First-principles data

ordered HfSe0.75S1.25 [Cm, No. 8], Cm ordered phase, 58% dissimilar pairs by PBE+D3(BJ) => V/N 22.6 Å³ per atom
CsSrBr3 (cesium strontium bromide) [Pnma, No. 62], uniaxially strained by -0.75% along [010] by PBEsol => electron band mass 0.34 m₀
ordered Ge0.2Si0.8 [R3m, No. 160] by r2SCAN+rVV10 => V/N 20.5 Å³ per atom
Co4Ge7Si [C2] by PET-OMat-S (machine-learned potential) => V/N 14.4 Å³ per atom
strontium nickel cobalt oxide (Sr2NiCoO6) [P4/mmm, No. 123], -2.4% (100) biaxial strain by PBE => V/N 11.1 Å³ per atom
magnesium manganese antimonide (MgMnSb2) [P4/nmm, No. 129] by PBE+D2 => magnetic moment 0.00 μ_B/atom
intermetallic AuIn3 [Immm, No. 71], same cell size and shape as CuIn3 by PBEsol => density of states N(E) averaged over approximately E_F ± 0.2 eV 0.358 states/eV per atom
HfMg2GeO6 [R3, No. 146] by PBE (remark: doubtful) => orientationally averaged effective hole mass (harmonic average) 5.027 m₀
potassium tantalum niobium oxide (K2TaNbO6) [Pm, No. 6], -4.5% (001) biaxial strain, out-of-plane dimension fixed by PBEsol => E_strain 85.76 meV per atom, average in-plane stress (tensile positive) -26.38 GPa
lithium gallium aluminum germanide (Li2GaAlGe2) [F-43m, No. 216] by PBE+D3 (remark: doubtful: it includes the strain energy of another functional's geometry) => total-energy difference E − E(ordered R3m) -0.043 meV per atom
SiGe [R-3m] by LDA => V/N 21.2 Å³ per atom
InN (indium nitride) [P63/mmc, No. 194] by PET-MAD-S 1.6 (machine-learned potential) => B_0 172 GPa; vs experiment: InN (wurtzite, P63mc): bulk modulus 125 GPa (X-ray diffraction)